Simulation summary

formula; symmetry; case; theory; remark; result
trigonal CoPtNi; P3m1, no. 156; +1.5% biaxial strain in the (11-20) plane; PBEsol; -; magnetic moment per atom 0.92 μ_B/atom
Li3AgI4; Pmm2; -; HSE06; -; calculated band-gap energy 4.11 eV
rhombohedral VGaS2; R-3m, no. 166; -; HSE06; -; "electronic density of states near the Fermi level (within about 0.2 eV) 0.341 states/eV per atom; mean Fermi velocity ⟨vF⟩ 6.630 10⁵ m/s"
monoclinic CoPt3Cu4; C2/m, no. 12; -; r²SCAN; -; average nearest-neighbor distance at the 12-coordinate Cu site 2.651 angstrom
cubic RbNaMnH6; F-43m, no. 216; -; rSCAN; -; calculated band-gap energy 3.36 eV
tetragonal PuNTe; P4/nmm, no. 129; -; r²SCAN; -; calculated band-gap energy 0.00 eV
monoclinic Ag2InGa4; C2/m, no. 12; -; PET-MAD-S 1.6 (machine-learned potential); -; K0 61 GPa
cubic MgPb3Se4; P-43m, no. 215; -; PBEsol; doubtful; "average ε∞ 7.550; direction-averaged n(0) 2.748"
NiAs-type NbS; -; -1.5% uniaxial strain along [11-20]; MACE-MPA-0 (machine-learned potential); -; "elastic strain energy 1.702 meV atom⁻¹; axial stress under uniaxial loading (tensile positive) -2.372 GPa"
tetragonal MnCo2PdNi4; P-4m2, no. 115; -; SevenNet-l3i5 (machine-learned potential); -; enthalpy of formation 0.02 eV per atom
rhombohedral SbTlF6; R-3, no. 148; -; HSEsol; -; calculated band-gap energy 5.53 eV
TaPd8; I4/mmm; -; PBEsol; -; volume per atom 14.7 A^3/atom
Cs2WI6; Fm-3m; -; MS-B86bl; -; calculated band-gap energy 0.00 eV
hexagonal AuBi; P63/mmc, no. 194; -; PBEsol; -; "elastic constant C33 160.8 GPa; elastic constant C44 27.98 GPa; Hill-averaged Poisson ratio 0.393; aggregate compressional wave velocity VP 2.971 km/s; speed of sound (shear waves, polycrystal) 1.248 km/s; θD from the mean sound velocity 143.7 K"
trigonal Mg3Pd4Ga2; P-3m1, no. 164; -1.2% biaxial strain in the (0001) plane; HSE12; -; "electronic density of states near the Fermi level (within about 0.2 eV) 0.277 states/eV per atom; average of the two in-plane principal stresses (tension taken as positive) -3.064 GPa"
tetragonal PtNiSi; P4/nmm, no. 129; -; PBEsol; -; "elastic constant C33 404.0 GPa; elastic constant C44 69.08 GPa; Hill-averaged Poisson ratio 0.357; aggregate compressional wave velocity VP 5.189 km/s; speed of sound (shear waves, polycrystal) 2.448 km/s; θD from the mean sound velocity 353.1 K"
tetragonal Cu6AgAuZn4; I4/mmm, no. 139; -; PET-OMat-S (machine-learned potential); without LO-TO splitting; highest optical phonon frequency at Γ 216 cm⁻¹
C11H24Cl6Ga2Te2; P-1; -; rVV10; -; effective mass of electrons 1.78 m0
Rh3Ni4; C2/m; -; PET-OMat-S (machine-learned potential); -; "arithmetic mean of the Voigt and Reuss shear moduli 94.58 GPa; Young's modulus (Voigt–Reuss–Hill average) 244.8 GPa; Hill-averaged Poisson ratio 0.294; aggregate compressional wave velocity VP 5.560 km/s; speed of sound (shear waves, polycrystal) 3.002 km/s; θD from the mean sound velocity 432.4 K"
rhombohedral AlGa4NAs4; R3m, no. 160; -; PET-MAD-S 1.6 (machine-learned potential); -; K0 78 GPa
Hf2Ni4ZnAl; P-3m1; -; SevenNet-0 (machine-learned potential); -; "elastic constant C44 35.02 GPa; Hill-averaged Poisson ratio 0.392; aggregate compressional wave velocity VP 4.595 km/s; speed of sound (shear waves, polycrystal) 1.933 km/s; θD from the mean sound velocity 267.2 K"
cubic Cs2TlCrF6; Fm-3m, no. 225; -; PBEsol; -; magnetic moment per atom 0.30 μ_B/atom
monoclinic Cs3Fe2NiF9; C2, no. 5; -; PBE+U; -; "unit-cell parameter a 11.03 angstrom; lattice parameter b 6.323 angstrom; c-axis lattice parameter 8.518 angstrom; ∠(a, c) of the conventional cell 116.1 deg"
orthorhombic MoPtAu; Cmmm, no. 65; -; HISS; -; K0 238 GPa
YNi2Zn; Pmma; +2.4% shear strain between [100] and [001]; r²SCAN; -; "average nearest-neighbor distance 2.506 angstrom; minimum first-shell coordination distance d_min of Ni 2.430 angstrom; longest Ni bond length in the first coordination shell 2.932 angstrom"
trigonal Pb6SSe4Te; P3m1, no. 156; -; r²SCAN; doubtful; c-axis lattice parameter 21.49 angstrom
monoclinic Y2Ir6Al; C2/m, no. 12; -; r²SCAN; -; volume per atom 17.5 A^3/atom
hexagonal Hg2WMoN4; P-6m2, no. 187; -; PBEsol; -; enthalpy of formation 0.05 eV per atom
tetragonal FePdAl2; P4/mmm, no. 123; -; HSE06; -; min. optical phonon freq. at Γ (imag. as negative) 148.0 cm⁻¹
cubic V2CrFe; Fm-3m, no. 225; -; PET-OMAD-S (machine-learned potential); -; volume per atom 11.6 A^3/atom
C12H4I4Se2S4; P-1; -; r2SCAN+rVV10; -; volume per atom 17.5 A^3/atom
Sr2MgBN3; P4/mmm; -; r²SCAN; -; volume per atom 15.9 A^3/atom